rock-salt TiN (Fm-3m), -3% biaxial strain in the (001) plane | LDA (remark: without LO-TO splitting) | top zone-centre optical mode: 655 cm⁻¹
ScAgTi2O6 (I-42m) | r2SCAN | ρ: 5.288 g/cm^3 | average nearest-neighbor distance: 2.034 Å | cell length a: 5.269 Å | c-axis lattice parameter: 7.796 Å | average distance from the Ag site to its 8 nearest neighbors: 2.595 Å
K3FeF6 (Fm-3m) | PBE+U | cell length a: 8.933 Å
TiV3O8 (Immm) | r2SCAN | density of states within about 0.4 eV of the Fermi energy: 0.443 states/eV per atom | DOS spin polarization near E_F: 99.79 % | largest single-site spin moment (m_max): 0.879 μ_B